Computed values

## substitutional H at a site 0.3 Å below the Ru(10-11) surface, H off-centre in the vacancy, vacancy formation energy included
rev-vdW-DF2 results
remark: metastable, as the impurity lies lower away from the site
z(H) − z(top atoms of clean surface): 0.59 Å
off-centre displacement of the hydrogen atom: 2.28 Å
closest hydrogen–ruthenium contact distance: 1.80 Å
Bader charge on H: -0.24 e
maximum host-atom displacement: 0.11 Å

## H-substituted ZrSi2(021) (Si-terminated, one Si → H, site depth 0.4 Å), axes c < a < b, H sits at the side of the vacancy, whose formation is included
rev-vdW-DF2 results
z(H) − z(top atoms of clean surface): -0.87 Å
off-centre displacement of the hydrogen atom: 1.17 Å
closest hydrogen–zirconium contact distance: 2.11 Å
closest hydrogen–silicon contact distance: 2.54 Å
Bader charge on H: -0.50 e
maximum host-atom displacement: 0.10 Å

## subsurface H_i in TaSi2(10-12) (Si termination), 9.8 H/nm² adlayer (10 per cell), weakest-bound atom placed in its most stable position 2.15 to 4.3 Å beneath the surface, all others adsorbed
rev-vdW-DF2 results
z(H) − z(top atoms of clean surface): -3.43 Å
closest hydrogen–silicon contact distance: 1.85 Å
closest hydrogen–tantalum contact distance: 1.90 Å
distance from H to its nearest H neighbor in the adlayer: 4.43 Å
Bader charge on H: -0.53 e

## H in place of one Rh atom 0.2 Å below the Al/Rh-terminated RhAl(110) surface, H sits at the side of the vacancy, whose formation is included
rev-vdW-DF2 results
z(H) − z(top atoms of clean surface): 0.97 Å
off-centre displacement of the hydrogen atom: 2.17 Å
closest hydrogen–rhodium contact distance: 1.71 Å
closest hydrogen–aluminum contact distance: 1.88 Å
Bader charge on H: -0.43 e
maximum host-atom displacement: 0.11 Å